* LaMnSbO (P4/nmm): DFT (r2SCAN) bulk elastic modulus 65 GPa